| Compound | Space group | Method | Remark | ΔE_mix vs. Fm-3m Ba2NiWO6 and Fm-3m Sr2NiWO6 [meV atom⁻¹] |
|---|---|---|---|---|
| BaSrNiWO6 | F-43m, No. 216 | PET-OMat-S (machine-learned potential) | doubtful: the cell and its end members may not have kept one structure | 7.083 |